DFT results

scheelite-type RbTcO4 (I41/a); DFT (LDA); calculated electronic band gap 3.25 eV
Sc2InGaO6 (Cm); DFT-HSE06; calculated electronic band gap 5.11 eV